Simulation summary

cubic titanium vanadium nitride TiV$_3$N$_4$ in Pm$\bar{3}$m, no. 221 by SevenNet-l3i5 (machine-learned potential) (remark: doubtful: the cell and its end members may not have kept one structure) -> mixing energy relative to TiN and VN in the Fm$\bar{3}$m structure 14.35 meV per atom